First-principles data

ωB97M-V//ωB97X-D3(BJ) gives the gas-phase protolysis Ta((CH3)3CN)(N(CH3)2)3 + (CH3)3CNH2 → Ta((CH3)3CNH)((CH3)3CN)(N(CH3)2)2 + HN(CH3)2 (remark: this method missed its lab check on activation energies) an activation enthalpy at 298 K (from separated reactants, singlet path) of 9.8 kJ/mol.